r2SCAN run on Ca2Pt6B [Fm-3m], (100) surface plane, terminated by half a layer of Ca2Pt2, with Pt4B beneath finished: vertical relaxation of surface platinum (negative towards the centre of the slab) = -0.37 Å, vertical relaxation of surface calcium (negative towards the centre of the slab) = -0.06 Å
r2SCAN run on DyCoIn5 [P4/mmm], (112) surface plane, terminated by 2 In, with DyCoIn beneath finished: vertical relaxation of surface indium (negative towards the centre of the slab) = 0.15 Å
r2SCAN run on TiNi2Cu [Pmmn], (001) surface, ending in 2 Ni over Cu finished: vertical relaxation of surface nickel (negative towards the centre of the slab) = -0.09 Å
r2SCAN+U run on RbMnP2O7 [P21/c], (110) surface, ending in O over half a plane of Rb2O2 and Rb finished: vertical relaxation of surface oxygen (negative towards the centre of the slab) = -0.06 Å
r2SCAN run on cubic double perovskite Sr2CrReO6, (110) surface plane, terminated by half a layer of O, with Sr2CrReO2 beneath finished: vertical relaxation of surface oxygen (negative towards the centre of the slab) = -0.16 Å
r2SCAN run on Na2PtSe2 [Cmc21], (010) surface plane, Se-terminated, with Na beneath finished: vertical relaxation of surface selenium (negative towards the centre of the slab) = 0.21 Å
r2SCAN run on SrNiGe2 [Cmcm], (010) surface plane, Ge-terminated, with Sr beneath finished: vertical relaxation of surface germanium (negative towards the centre of the slab) = -0.36 Å
r2SCAN+rVV10 run on BaY2S4 [Pnma], (100) surface, ending in Ba over S finished: vertical relaxation of surface barium (negative towards the centre of the slab) = -0.30 Å